Computed values

Calculations on orthorhombic Ag₂HgSnSe₂Te₂ (Fmm2, orthorhombic) with vdW-DF3-opt1 yield an average volume per atom of 30.5 Å³/atom.
With DFT-r2SCAN, we obtain for orthorhombic Zn₂PN₃ (Cmc2₁, orthorhombic) ([100] axis strained uniaxially by +1%) a largest P–ligand distance in the first coordination shell of 1.722 Å and a strain averaged over the two transverse directions of -0.255 %.
With DFT-PBEsol, we obtain for SnGeSi6 (P-42m) (+1.2% biaxial strain in the (001) plane) (remark: doubtful: the gap is so narrow that the bands may be crossed or inverted) a calculated E_g^dir of 0.123 eV.
With DFT-PBEsol, we obtain for hexagonal Hf₂CSb (P6₃/mmc, hexagonal) a compression modulus of 154 GPa.
Calculations on tetragonal NbVO₅ (P4/nmm, tetragonal) (at 3 GPa) with PBEsol+U yield an average volume per atom of 13.0 Å³/atom.
Calculations on cubic calcium hexafluoroplumbate(IV) (Fm-3m, cubic) (at 4 GPa) with r2SCANh yield a calculated E_g^dir of 5.970 eV.
With DFT-r2SCAN, we obtain for orthorhombic CuSn₂ (Pnnm, orthorhombic) a minimum optical phonon frequency ω_min at the Γ point (imaginary modes negative) of 51.50 1/cm.
Calculations on Ca2V2O7 (P-1) with SevenNet-l3i5 (machine-learned potential) yield an average volume per atom of 13.8 Å³/atom.
With DFT-r2SCAN, we obtain for ZrAl2Ga (P4/mmm) (on the lattice of ZrZn2Ga) a phonon contribution to the basal-plane electrical resistivity at 300 K of 13.03 μΩ cm, a 300 K lattice-scattering resistivity along c of 11.54 μΩ cm, a dimensionless electron–phonon coupling λ_el-ph of 0.528 and an electronic mean free path at T = 300 K of 7.753 nm.
Calculations on trigonal ScGa₄AlP₆ (P3m1, trigonal) with DD-RSH-CAM yield a calculated bandgap of 1.84 eV.
Calculations on Sr2IrRhN2 (Pmmm) with MACE-MPA-0 (machine-learned potential) yield a minimum optical phonon frequency ω_min at the Γ point (imaginary modes negative) of 46.63 1/cm.
Calculations on tetragonal SrCu₂O₂ (I4₁/amd, tetragonal) with optB86b-vdW yield an average volume per atom of 14.6 Å³/atom.
Calculations on trigonal KLaHgBr₆ (P312, trigonal) (at 1 GPa) with HSEsol (remark: without LO-TO splitting) yield an ω_max(Γ) of 172 1/cm.
Calculations on monoclinic CdHg₃Zn₂Se₆ (Cm, monoclinic) with DFT (LDA) yield a calculated bandgap of 0.00 eV.
Calculations on chalcopyrite-type zinc germanium diphosphide ((001) plane strained biaxially by -0.5%) with DFT-r2SCAN yield a static relative permittivity of 12.1. Measurements on unstrained ZnGeP2 (chalcopyrite, I-42d) find a static permittivity of 11.48.
Calculations on Ti3Al (Pm-3m) (on the lattice of Ti3In) with DFT-PBEsol (remark: doubtful) yield an average Fermi velocity of 1.586 10⁵ m/s.
With MACE-MPA-0 (machine-learned potential), we obtain for orthorhombic Y₂Ti₃MnAl₄C₂ (Fmmm, orthorhombic) (remark: not the ground state) a minimum optical phonon frequency ω_min at the Γ point (imaginary modes negative) of -38.86 1/cm.
With DFT-r2SCAN, we obtain for TaRhZn2 (P4mm) an electronic density of states near the Fermi level (within about 0.2 eV) of 0.319 states/eV per atom, an average Fermi velocity of 3.049 10⁵ m/s, an intraband plasma frequency ω_p (isotropic average) of 2.737 eV, a basal-plane Drude plasma energy ħω_p of 2.642 eV, a ħω_p,c of 2.920 eV and a ρ × λ (directional average) of 30.75 10⁻¹⁶ Ω m².
With DFT-PBEsol, we obtain for MgLa2Y (P4mm) (-0.8% biaxial strain in the (001) plane) an average volume per atom of 30.6 Å³/atom.
With rVV10, we obtain for monoclinic PtNbSe₄ (P2/m, monoclinic) (in the ZrNbSe₄ lattice) (remark: without LO-TO splitting) an ω_max(Γ) of 226 1/cm.
Calculations on LaTiSi (P4/nmm) with LAK yield a heat of formation of -0.58 eV per atom.
With DFT-PBEsol, we obtain for Na3CuCl4 (I-42m) a G_VRH of 3.62 GPa, a Hill-averaged Young's modulus of 10.31 GPa, a C11 of 27.36 GPa, a C12 of 22.41 GPa and a C13 of 22.30 GPa.
With PET-OMat-S (machine-learned potential), we obtain for tetragonal YIrRh₂C (P4/mmm, tetragonal) (remark: without LO-TO splitting) an ω_max(Γ) of 512 1/cm.
Calculations on monoclinic discandium trisulfide (C2/c, monoclinic) with DFT-r2SCAN yield an average volume per atom of 21.3 Å³/atom.
Calculations on orthorhombic InAl₂BP₄ (Amm2, orthorhombic) with DFT (LDA) yield a calculated E_g^dir of 0.525 eV.
With DFT-r2SCAN, we obtain for tetragonal Sn₁₃C (I-4m2, tetragonal) an electronic density of states near the Fermi level (within about 0.4 eV) of 0.182 states/eV per atom.
With DFT-r2SCAN, we obtain for Sr2PtPd (Fm-3m) (on the lattice of Ca2PtPd) an electronic density of states near the Fermi level (within about 0.2 eV) of 0.116 states/eV per atom.
Calculations on AgAlSiSe4 (I-4) (+1% uniaxial strain along [001]) with DFT-HSE06 yield a calculated bandgap of 2.88 eV.
Calculations on Ru5Pt3 (Amm2) with DFT-PBEsol yield a compression modulus of 325 GPa.
Calculations on CdSc3C (Pm-3m) with DFT-PBEsol (remark: without LO-TO splitting) yield an ω_max(Γ) of 391 1/cm.
With DFT-r2SCAN, we obtain for monoclinic SrMgYWO₆ (Cm, monoclinic) a crystal density of 6.207 g/cc, a mean distance to the closest neighbouring atom of 2.048 Å, a cell length a of 9.532 Å, a unit-cell parameter b of 5.884 Å, a lattice parameter c of 5.549 Å and a β (conventional cell) of 124.3 degrees.
Calculations on Cs2AgTlCl2F4 (I4/mmm) with DFT (LDA) (remark: doubtful: it includes the strain energy of another functional's geometry) yield a heat of formation of -1.91 eV per atom.